Simulation summary

AlN (P4_2/mnm), -3% strain applied along the [110] axis / r²SCAN / mean transverse strain 0.606 %
LaYInGa (P4mm) / rSCAN / volume 26.6 Å³ per atom